Calculated properties

Calculations on the reaction O-H* + (O)2AlEt* → (O)3Al* + C2H6 (later ligand exchange; following O-H* + AlEt3 → O-AlEt2* + C2H6 and then O-H* + O-AlEt2* → (O)2AlEt* + C2H6; the grafted Al is bonded to two O and one OH of the surface) on hydroxylated (0001) surface of α-Al2O3 with a bridging OH density of 15.3 nm⁻² (1.37 nm² cell) with RPBE//r2SCAN+rVV10 (remark: r2SCAN+rVV10 missed its lab check on barriers) yield a ΔE‡ of 1.11 eV and a backward barrier from the adsorbed products of 1.51 eV.

With RPBE//rev-vdW-DF2, we obtain for Cl/CoAl(110) (Al/Co termination, H precoverage 6.6 nm⁻²) (0.91 nm² cell) (remark: the same calculation in rev-vdW-DF2 missed its lab check on clean surfaces) a binding energy to the surface (negative if bound) of -3.07 eV and an E_ads − E_ads(clean surface), positive if weaker of 0.17 eV.

With LAK ΔSCF on r2SCAN geometries, we obtain for an O atom (neighbours Zn at 1.89 Å (which has 4 O), Zn at 1.96 Å (5 O), Zn at 2.09 Å (5 O), In at 2.12 Å (4 O); 2.89 Å from the defect) at interstitial H (charge -1; as H on metal; nearest metals In at 1.8 Å, Zn at 2.4 Å, Zn at 2.5 Å, In at 2.8 Å and Zn at 3.0 Å) in amorphous In-Ga-Zn oxide (In:Ga:Zn = 2:1:3) (remark: not checked against measurements; a learned potential made the glass; usually not the lowest form at this charge; without the cell's charged background, about 0.2 eV higher per unit of positive charge) a ΔBE(O 1s) relative to the O mean in the defect-free film of 0.04 eV.

Calculations on the recoil ejection of AlF from the surface of AlN(0001) with an F to top-Al ratio of 3:4 (kick along the outward normal to the group AlF as a whole with ligands that it shared with its neighbours, which has 3 Al-N, 1 Al-F and 1 F-Al bonds to the surface and whose Al lies 1.69 Å below the highest atom, 1.00 nm² cell at 0 K) with PBEsol on r2SCAN geometries (remark: not checked against measurements) yield an unrelaxed removal energy of neutral AlF (all atoms fixed) of 11.54 eV.

With PBE0-D3(BJ)//ωB97X-D3(BJ), we obtain for the gas-phase dissociative electron attachment e⁻ + La(vinyl)3 → La(vinyl)2⁻ + C2H3 (remark: not checked against measurements) a reaction threshold energy from thermochemistry at 0 K of 2.68 eV.

Calculations on a Si atom (in SiH2; bonded to 2 H, and to F and Si of the surface) of reacted Si2H6 (split into H4Si (with no bond to the surface) and FH2Si (with F from the slab, on Si)) on Si(100)-(2×1), with one F on each dimer atom (coverage 0.85 per nm²) with PBEsol ΔSCF on r2SCAN+rVV10 geometries (remark: its lab check passed, but had no case like this; other products may be lower) yield a binding energy Eb of the silicon 2p3/2 level with respect to the vacuum level of the surface without adsorbates (calibrated to one measured line) of 107.05 eV and a ΔEB(Si 2p3/2) relative to the substrate line of 1.41 eV.

With PBEsol on rescaled r2SCAN geometries, we obtain for a free-standing [0001] NW (diameter 1.19 nm) of Ni2Al3 [P-3m1] (40 atoms per repeat, as Al24Ni16, 300 K, current along the wire) (remark: not checked against measurements) a ballistic electrical conductance for a chemical potential shift of -0.2 eV of 9.12 G₀, a ballistic electrical conductance for a chemical potential shift of -0.1 eV of 9.01 G₀, a ballistic electrical conductance for a chemical potential shift of +0.1 eV of 9.74 G₀ and a ballistic electrical conductance for a chemical potential shift of +0.2 eV of 9.23 G₀.

Calculations on Re on B's site in BN [F-43m] with DD-RSH-CAM (remark: this charge state isn't settled) yield a d_min(Re–N), q = +2 of 1.82 Å, a displacement of Re from the lattice site in charge state +2 of 0.03 Å, a d_min(Re–N), q = +1 of 1.84 Å, a displacement of Re from the lattice site in charge state +1 of 0.02 Å, a d_min(Re–N), q = 0 of 1.87 Å and a displacement of Re from the lattice site in charge state 0 of 0.01 Å.

Calculations on a short-circuited Rh(111)/Hf0.5Zr0.5O2(111)/Rh(111) capacitor with the film in the ferroelectric Pca2_1 phase (6 cation planes thick, ordered alloy, fcc Rh strained to fit the film, abrupt single-domain model, polarization counted from cubic fluorite, with 1/2 H added for each outermost cation at its top interface, polarized away from the top interface) with LDA on r2SCAN+rVV10 geometries (remark: not checked against measurements; includes any change in the interface's reconstruction) yield a ΔE relative to the stoichiometric interface, H2 reference at 0 K, uncorrected of -0.45 eV per H added.

With G0W0@ωB97X-D3(BJ)//ωB97X-D3(BJ), we obtain for gaseous Y(iPr-fmd)2 (name: bis(N,N'-diisopropylformamidinato)yttrium) (remark: not checked against measurements) a negative of the energy of occupied level 7 relative to vacuum, counted from the highest, degenerate levels grouped of 11.6 eV, a negative of the energy of occupied level 8 relative to vacuum, counted from the highest, degenerate levels grouped of 12.1 eV, a negative of the energy of occupied level 9 relative to vacuum, counted from the highest, degenerate levels grouped of 12.2 eV, a negative of the energy of occupied level 10 relative to vacuum, counted from the highest, degenerate levels grouped of 12.4 eV, a negative of the energy of occupied level 11 relative to vacuum, counted from the highest, degenerate levels grouped of 12.8 eV and a negative of the energy of occupied level 12 relative to vacuum, counted from the highest, degenerate levels grouped of 13.2 eV.

Calculations on N_P-V_P in zinc-blende indium phosphide (charge +3) with DFT (r2SCAN) (remark: such values missed their lab check, which had only other elements; one k-point can split like atoms by about 0.3 eV) yield an In 3d initial-state CLS (binding-energy scale, perfect-crystal reference) of one atom at a distance of 1.7 Å from the defect centre of 1.50 eV, an In 3d binding-energy shift from the defect-free crystal in the initial-state approximation (average of 2 atoms 3.1 Å from the defect center) of 0.93 eV, a P 2p binding-energy shift from the defect-free crystal in the initial-state approximation (average of 3 atoms 3.5 Å from the defect center) of 0.86 eV, an In 3d binding-energy shift from the defect-free crystal in the initial-state approximation (average of 2 atoms 3.8 Å from the defect center) of 1.27 eV, an In 3d initial-state CLS (binding-energy scale, perfect-crystal reference) of one atom at a distance of 4.2 Å from the defect centre of 0.76 eV and a P 2p binding-energy shift from the defect-free crystal in the initial-state approximation (average of 2 atoms 4.6 Å from the defect center) of 0.56 eV.

With r2SCAN+rVV10, we obtain for a single Sn adatom on θ-TaN(0001), with a full layer of NH in the places of the next N (remark: this method missed its lab check on barriers; the program warned about an electronic state; the slab's magnetism may be an artefact; an idealized termination) a ΔE_hop, easy direction of 0.507 eV.

Calculations on F absorbed interstitially just under the (100) surface of Mo (1.3 F atoms/nm², most stable site 2.15 to 4.3 Å deep) with BEEF-vdW on rescaled rev-vdW-DF2 geometries (remark: the same calculation in rev-vdW-DF2 missed its lab check on pure metals) yield an absorption energy E_abs of F referenced to HF(g) − 1/2 H2(g) (negative when exothermic) of 4.23 eV and an energy relative to adsorbed F of 5.89 eV.

Calculations on the reaction [Fe(C10H12N2O8)(H2O)]⁻(aq) ⇌ [Fe(C10H12N2O8)(OH)]²⁻(aq) + H⁺(aq) (ligand, in any protonation state: ethylenediaminetetraacetate) with PBE0-D3(BJ)/SMD//B3LYP-D4 with 12 explicit outer waters (remark: the same calculation in ωB97M-V/SMD missed its lab check; the method's mean absolute error on like measurements is 2.2 log units) yield a dissociation constant (pKa, 25 °C) of 9.6.

With RPBE, we obtain for the Rh_Pt defect in platinum [Fm-3m] (remark: the same calculation in PBEsol missed its lab check) an isotropic elastic dipole (positive for lattice expansion) of -2.3 eV.

Calculations on the electron-impact fragmentation of W(CO)3(NH3) gas into the anion W(CO)2(NH3)⁻ and the cation CO⁺ with CCSD(T)//ωB97X-D3(BJ) (remark: not checked against measurements) yield a reaction threshold energy from thermochemistry at 0 K of 15.87 eV.

With CCSD(T)//ωB97X-D3(BJ), we obtain for the bimolecular gas-phase exchange AlHF2 + SiH4 → AlH2F + SiH3F (remark: not checked against measurements) a ΔH of reaction at 298 K of 63.5 kJ mol⁻¹.

With RPBE on r2SCAN+rVV10 geometries, we obtain for a ferroelectric Pca2_1 ZrO2(001) film sandwiched between Ag(111) electrodes under short-circuit conditions (8 cation planes thick, fcc Ag strained to fit the film, abrupt single-domain model, polarization counted from cubic fluorite) (remark: not checked against measurements; the electrode is strained by up to 5.3%) an electric field across the film thickness (negative when opposing the polarisation) of -0.2 MV/cm.

With HSE06 ΔSCF on r2SCAN+rVV10 geometries, we obtain for an O atom (in C3H9O3Sn; bonded to C and Sn; one of 2 alike) of the adsorbed product of the step O-H* + Sn(OMe)4 → O-Sn(OMe)3* + MeOH on hydroxylated wurtzite ZnO(0001) surface with 5.6 OH per nm² in bridge sites (coverage 0.92 per nm²) (remark: its lab check passed, but had no case like this; the slab has an unscreened polarization field; the slab's own field lowers the top's lines by roughly 0.2 eV against the substrate's; the product may have lower forms) a binding energy Eb of the oxygen 1s level with respect to the vacuum level of the surface without adsorbates (calibrated to one measured line) of 534.26 eV and a ΔEB(O 1s) relative to the substrate line of 1.14 eV.

Calculations on the gas-phase oxidative addition Ir(acac)(cod) + CH4 → IrH(acac)(CH3)(cod) (acac: acetylacetonate, cod: 1,5-cyclooctadiene) with ωB97M-V//ωB97X-D3(BJ) yield an Eckart transmission coefficient for the highest-energy transition state at 100 °C of 1.8, an Eckart transmission coefficient for the highest-energy transition state at 200 °C of 1.4, an Eckart transmission coefficient for the highest-energy transition state at 300 °C of 1.3 and an Eckart transmission coefficient for the highest-energy transition state at 400 °C of 1.2.

With rev-vdW-DF2, we obtain for an ordered monolayer of the amine C10H6F17N (R-NH2 → RNH2*, R = 1H,1H,2H,2H-perfluorodecyl) on clean Ir(111) (2.62 molecules per nm², 1 per cell) (remark: this kind of calculation missed its lab check) a z_max(molecules) − z_max(uncoated surface), excluding H atoms of 11.1 Å.

Calculations on the cleavage of SiH2I2* into SiH2I* and I* on the (100) face of Co/Si-terminated CoSi predosed with 0.6 iPr-dad per square nanometre (1.56 nm² cell, iPr-dad: 1,4-diisopropyl-1,4-diazabutadiene) with r2SCAN+rVV10//rev-vdW-DF2 (remark: the same calculation in rev-vdW-DF2 missed its lab check on clean surfaces' barriers; an adsorbed state may be short-lived; it may split as it lands; the slab's lower magnetic state isn't used) yield an ETS − EIS, with the adsorbed reactant as initial state of 0.12 eV.

Calculations on gaseous CoBr (name: cobalt monobromide) with binary-encounter-Bethe (BEB) theory on G0W0 levels//ωB97X-D3(BJ) (remark: not checked against measurements) yield a total electron-impact ionization cross section Q_ion(10 eV) of 0.202 Å², a total electron-impact ionization cross section Q_ion(12 eV) of 0.888 Å², a total electron-impact ionization cross section Q_ion(15 eV) of 2.07 Å², a total electron-impact ionization cross section Q_ion(20 eV) of 3.64 Å², a total electron-impact ionization cross section Q_ion(30 eV) of 5.72 Å² and a total electron-impact ionization cross section Q_ion(50 eV) of 7.55 Å².

Calculations on As_N-Mg_Ga in hexagonal gallium nitride (in its lowest form at each charge) with DD-r2SCAN (remark: not checked against measurements) yield a V_rel (q = 0) of 18.3 Å3, a biaxial strain coefficient of the formation energy, (001) plane, tensile strain positive, charge state q = 0 of -494 meV/% and a strain coefficient of the formation energy for uniaxial stress along [100], tension positive, charge state q = 0 of -166 meV/%.

With DFT (r2SCAN), we obtain for a Zn atom (bonded to 5 O; 2.29 Å from the defect) at interstitial H (charge -1; as H on metal; nearest metals Ga at 1.5 Å, Zn at 2.3 Å, Ga at 3.1 Å, Ga at 3.2 Å and Ga at 3.2 Å) in amorphous mixed oxide of indium, gallium and zinc in the atomic proportions 1:2:1 (remark: such values missed their lab check; a learned potential made the glass; usually not the lowest form at this charge; the sign means little, as η is near 1) a zinc-67 quadrupolar coupling C_Q of 16.6 MHz and an asymmetry ηQ of the quadrupole coupling tensor of 0.96.

Calculations on the Mo_Ti defect in rutile titanium dioxide (charge 0, spin 1, about C2h symmetry, nucleus: O with 2 Ti at 1.96 to 2.00 Å and 1 Mo at 1.97 Å, 1.97 Å from the atom with the most spin, mean of 2 alike) with PBEsol on HSE06 geometries yield an isotropic hyperfine interaction with the oxygen-17 nucleus of 2.09 MHz, an axial component of the ¹⁷O hyperfine tensor, (A∥ − A_iso)/2 of -3.28 MHz, a ¹⁷O quadrupole coupling constant of -0.95 MHz and a net unpaired spin inside the atomic Voronoi polyhedron of 0.035 electrons.

Calculations on the reaction O-SiH(NMe2)2* + Me2NNH2 → O-SiH(NMe2)(NHNMe2)* + HNMe2 (co-reactant's ligand exchange; following O-H* + SiH(NMe2)3 → O-SiH(NMe2)2* + HNMe2; the grafted Si is bonded to one O of the surface) on (101) surface of α-cristobalite SiO2 with 4.9 Q³ silanols per nm² (1.63 nm² cell) with r2SCAN+rVV10 (remark: this method missed its lab check on barriers; a higher saddle may lie on the way) yield an intrinsic activation energy (adsorbed state to transition state) of 1.24 eV, a transition state energy ETS referenced to the non-interacting reactants of 0.17 eV and a backward activation energy from the adsorbed product complex of 0.92 eV.

Calculations on Ga on Zr's site next to a vacancy of O in monoclinic ZrO2 [P21/c] (charge -2, spin 1/2, on the O site with 3 Zr at a mean 2.09 Å, about C1 symmetry, nucleus: Zr with 7 O at 2.04 to 2.27 Å, 3.46 Å from the atom with the most spin) with DD-PBE0 on HSE06 geometries yield a net unpaired spin inside the atomic Voronoi polyhedron of 0.013 electrons.

Calculations on an O atom (bonded to 2 In, 1 Ga and 1 Zn; 2.57 Å from the defect) at an O vacancy (charge +2; the missing O was bonded to 3 In; nearest metals In at 2.1 Å, In at 2.2 Å, In at 2.4 Å, Ga at 3.2 Å and In at 3.3 Å) in InGaZnO4 in the amorphous state with HSE06 on r2SCAN geometries (remark: such values missed their lab check; a learned potential made the glass) yield a NQCC C_Q for ¹⁷O of -3.48 MHz.

With optB88-vdW on rev-vdW-DF2 geometries, we obtain for an ordered monolayer of the carboxylic acid C8H8O2 (R-COOH → RCOO* + ½ H2, R = benzyl) on clean Au(111) (3.92 molecules per nm², 2 per cell) (remark: not checked against measurements; without the herringbone reconstruction) an average reaction energy per adsorbate (uncoated surface and gas as reference, negative = favourable) of -0.42 eV.

With DFT (r2SCAN), we obtain for a Zn atom (bonded to 4 O; to 5 O without the defect; 3.85 Å from the defect) at an O vacancy holding two H (charge +2; as one H on metal and a hydroxyl; the missing O was bonded to 3 Ga; nearest metals Ga at 1.6 Å, Ga at 2.6 Å, Ga at 3.0 Å, Ga at 3.3 Å and Ga at 3.3 Å) in amorphous gallium zinc oxide with an atomic Ga:Zn ratio of 5:1 (remark: not checked against measurements; a learned potential made the glass; without the cell's charged background, about 0.2 eV higher per unit of positive charge; with the core hole its sign may differ) a Zn 1s XPS binding energy shift (initial-state approximation) referenced to the mean of all Zn sites in the defect-free film of -0.16 eV and an initial-state ΔBE(Zn 1s) vs. the same atom without the defect of 0.07 eV.

Calculations on zirconium nitride [Fm-3m] (under a constant hydrostatic tension of 2 GPa, in tension along [111], other stresses relaxed, stress and strain counted from the hydrostatic state) with DFT (r2SCAN) (remark: past the first instability in r2SCAN) yield a d(Zr–N) of the most stretched bond at tensile strain ε = 35% of 2.542 Å, a d(Zr–N) of the most stretched bond at tensile strain ε = 37.5% of 2.567 Å, a d(Zr–N) of the most stretched bond at tensile strain ε = 40% of 2.592 Å, a d(Zr–N) of the most stretched bond at tensile strain ε = 42.5% of 2.615 Å, a d(Zr–N) of the most stretched bond at tensile strain ε = 45% of 2.639 Å and a d(Zr–N) of the most stretched bond at tensile strain ε = 47.5% of 2.661 Å.